DFT results

[TASK] AlInSe2 in No. 160 (remark: doubtful: the gap is so narrow that the bands may be inverted): average electron effective mass = 0.29 m₀
[DFT-PBEsol] antifluorite lithium oxide, +3% uniaxial strain parallel to [111]: average electron effective mass = 0.51 m₀
[LAK] AlIn2PSb2 in No. 8: average electron effective mass = 0.09 m₀
[LMBJ] Cd4SSeTe2 in P-42m: average electron effective mass = 0.17 m₀
[DFT-r2SCAN] B2MgSSe3 in No. 8: average electron effective mass = 0.53 m₀
[vdW-DF-C09] CuLu3O6 in No. 2: average electron effective mass = 1.64 m₀
[DFT-r2SCAN] F4Na2OSTe in No. 8: average electron effective mass = 0.92 m₀
[DFT-PBEsol] BiTeF in P63mc: average electron effective mass = 0.27 m₀